r2SCAN on HSE06 geometries predicts that Ge(Al)-Mg(Al) in α-aluminium oxide (space group R-3c, No. 167) (q = -1, S = 1/2, approximately C3 symmetry) (remark: this charge is never the stable one) has a total net spin on aluminum atoms of 0.02 electrons, a total net spin on germanium atoms of 0.40 electrons, a total net spin on magnesium atoms of 0.00 electrons and a total net spin on oxygen atoms of 0.58 electrons.
DFT (r2SCAN) gives vacancy-assisted Re migration in cubic OsAl (space group Pm-3m, No. 221) (starting from Re_Os + V_Os, lowest-energy pair with Re moved to the Al site) (remark: not checked against measurements; the host rearranges differently round the pair and the lone vacancy) a solute–vacancy binding energy (positive = attractive) of 0.22 eV.